Within DFT (r2SCAN), tetragonal Al4GaN2As3 (No. 119) is found to have a ρ of 4.243 g/cm³, a mean nearest-neighbor separation of 2.163 Å, an a of 3.665 Å, a length of lattice vector c of 25.08 Å and an average distance from the As site to its 4 nearest neighbors of 2.376 Å.

rhombohedral Ge2MnSe4 (No. 166) (at 3 GPa) was studied in r2SCAN+rVV10, where its a equals 3.661 Å, its length of lattice vector c equals 37.30 Å, its ρ equals 5.937 g/cm³, its mean nearest-neighbor separation equals 2.537 Å, its minimum distance from Ge to its nearest neighbors equals 2.526 Å and its maximum first-shell Ge–neighbour separation r_max equals 2.526 Å.

Within HSE06+BSE, Al4CO4 (Cmc21) (+0.5% biaxial strain in the (001) plane) is found to have an index of refraction at 589 nm (excitons included) of 1.907. In experiments on unstrained Al4CO4 (orthorhombic), the refractive index is 2.01 (at 589 nm, greatest principal value).

trigonal MoZrSe2Te2 (No. 156) was studied in hybrid DFT (HSE06), where its density of states within about 0.2 eV of the Fermi energy equals 0.229 states/eV per atom.

tetragonal In2RhPd (No. 123) was studied in DFT-PBEsol, where its K_0 equals 155 GPa.

orthorhombic Hg2Cd2SSe2Te (No. 38) was studied in DFT (r2SCAN), where its lowest zone-centre optic mode frequency (negative when imaginary) equals 15.89 cm⁻¹.

cubic RuTiLiP (No. 216) was studied in optPBE-vdW, where its volume per atom equals 12.9 Å^3/atom.

Within AK13, orthorhombic Ga2BaS2Se2 (No. 66) is found to have a conduction-band effective mass of 0.58 m₀.